[HSE06 on r2SCAN geometries] am-Ga₂O₃, Ga atom (bonded to 5 O; 4.00 Å from the defect) at an O vacancy holding one H (charge -1; as H on metal; the missing O was bonded to 3 Ga; nearest metals Ga at 1.4 Å, Ga at 1.7 Å, Ga at 2.1 Å, Ga at 3.1 Å and Ga at 3.5 Å) (remark: such values missed their lab check; a learned potential made the glass; metals trap two of the electrons): nuclear quadrupole coupling constant C_Q of ⁷¹Ga = 17.1 MHz
[HSE06 on r2SCAN geometries] amorphous InGaZnO_x (In/Ga/Zn molar ratio 3/2/1), Ga atom (bonded to 4 O at 1.81 to 1.89 Å), pristine, quenched model 7 (remark: such values missed their lab check; a learned potential made the glass): nuclear quadrupole coupling constant C_Q of ⁷¹Ga = -19.5 MHz
[LAK on r2SCAN geometries] amorphous InGaZnO4, Ga atom (bonded to 5 O; 3.03 Å from the defect) at interstitial H (charge +1; as a hydroxyl; nearest metals Ga at 2.6 Å, In at 2.7 Å, In at 2.7 Å, Ga at 3.0 Å and Zn at 3.4 Å) (remark: such values missed their lab check; a learned potential made the glass; includes a lasting rearrangement of the glass; the sign means little, as η is near 1): nuclear quadrupole coupling constant C_Q of ⁷¹Ga = 14.0 MHz
[HSE06 on r2SCAN geometries] amorphous GaZnO_x (Ga/Zn = 2/1), Ga atom (bonded to 4 O; 3.76 Å from the defect) at an O vacancy (charge +2; the missing O was bonded to 2 Ga and 1 Zn; nearest metals Zn at 1.9 Å, Ga at 1.9 Å, Ga at 3.0 Å, Zn at 3.3 Å and Ga at 3.5 Å) (remark: such values missed their lab check; a learned potential made the glass): nuclear quadrupole coupling constant C_Q of ⁷¹Ga = -16.4 MHz
[HSE06 on r2SCAN geometries] amorphous InGaO_x (In/Ga = 1/2), Ga atom (bonded to 4 O at 1.83 to 1.88 Å) (the higher in coupling of 2 such), pristine, quenched model 5 (remark: such values missed their lab check; a learned potential made the glass): nuclear quadrupole coupling constant C_Q of ⁷¹Ga = 11.7 MHz
[HSE06 on r2SCAN geometries] amorphous InGaO_x (In/Ga = 1/1), Ga atom (bonded to 4 O; 3.87 Å from the defect) at interstitial H (charge +1; as a hydroxyl; nearest metals In at 2.4 Å, Ga at 2.4 Å, Ga at 2.5 Å, In at 2.6 Å and In at 3.8 Å) (remark: such values missed their lab check; a learned potential made the glass): nuclear quadrupole coupling constant C_Q of ⁷¹Ga = 17.0 MHz
[HSE06 on r2SCAN geometries] amorphous GaZnO_x (Ga/Zn = 1/1), Ga atom (bonded to 4 O at 1.81 to 1.89 Å), pristine, quenched model 4 (remark: such values missed their lab check; a learned potential made the glass): nuclear quadrupole coupling constant C_Q of ⁷¹Ga = 17.4 MHz
[HSE06 on r2SCAN geometries] amorphous GaZnO_x (Ga/Zn = 1/2), Ga atom (bonded to 4 O; 3.47 Å from the defect) at an O vacancy holding one H (charge +1; as H on metal; the missing O was bonded to 1 Ga and 2 Zn; nearest metals Ga at 1.7 Å, Zn at 2.0 Å, Zn at 2.1 Å, Ga at 3.0 Å and Zn at 3.4 Å) (remark: such values missed their lab check; a learned potential made the glass): nuclear quadrupole coupling constant C_Q of ⁷¹Ga = 8.9 MHz
[r²SCAN] amorphous InGaO_x (In/Ga = 1/5), Ga atom (with a share of the trapped electrons; neighbours O at 1.89, 1.94 and 1.95 Å; nearest metal In at 2.62 Å; 2.57 Å from the defect) at interstitial H (charge -1; as a hydroxyl; nearest metals In at 2.5 Å, Ga at 2.6 Å, Ga at 2.6 Å, In at 3.0 Å and Ga at 3.2 Å) (remark: such values missed their lab check; a learned potential made the glass; metals trap two of the electrons, and in HSE06 such forms are almost never as stable as charge +1): nuclear quadrupole coupling constant C_Q of ⁷¹Ga = -16.9 MHz, asymmetry parameter η of the electric field gradient tensor = 0.52
[LAK on r2SCAN geometries] amorphous InGaZnO_x (In/Ga/Zn molar ratio 1/1/2), Ga atom (bonded to 4 O; 2.13 Å from the defect) at an O vacancy (charge 0; the missing O was bonded to 2 Ga and 1 Zn; nearest metals Zn at 1.5 Å, Ga at 1.8 Å, Ga at 2.1 Å, Zn at 3.1 Å and Zn at 3.3 Å) (remark: such values missed their lab check; a learned potential made the glass; includes a lasting rearrangement of the glass): nuclear quadrupole coupling constant C_Q of ⁷¹Ga = 17.8 MHz
[HSE06 on r2SCAN geometries] amorphous InGaZnO_x (In/Ga/Zn molar ratio 1/4/1), Ga atom (with a share of the trapped electrons; neighbours O at 1.91, 1.98 and 2.02 Å; nearest metal Ga at 2.65 Å; 1.55 Å from the defect) at an O vacancy holding one H (charge -1; as H on metal; the missing O was bonded to 2 Ga and 1 Zn; nearest metals Ga at 1.5 Å, Ga at 1.5 Å, Zn at 2.1 Å, Zn at 3.5 Å and Zn at 3.6 Å) (remark: such values missed their lab check; a learned potential made the glass; metals trap two of the electrons, and in HSE06 such forms are almost never as stable as charge +1): nuclear quadrupole coupling constant C_Q of ⁷¹Ga = -29.2 MHz, asymmetry parameter η of the electric field gradient tensor = 0.21
[r²SCAN] amorphous Ga-Zn oxide (Ga:Zn = 5:1), Ga atom (bonded to 5 O at 1.91 to 2.05 Å), defect-free, quenched sample 3 (remark: such values missed their lab check; a learned potential made the glass): nuclear quadrupole coupling constant C_Q of ⁷¹Ga = 13.4 MHz, asymmetry parameter η of the electric field gradient tensor = 0.59